Simulation summary

r²SCAN shifted to the HSE06 gap run on Li2PbSiS4 [No. 121] finished: direct absorption edge (α = 1 μm⁻¹) = 3.10 eV, computed energy difference ΔE (absorption onset minus band gap) = 0.05 eV, direct absorption edge (α = 10 μm⁻¹) = 3.24 eV, absorption coefficient at 589 nm from direct transitions = 0.00 per μm, maximum theoretical PV efficiency for a 0.5-micrometer-thick absorber (direct absorption only) = 3.4 %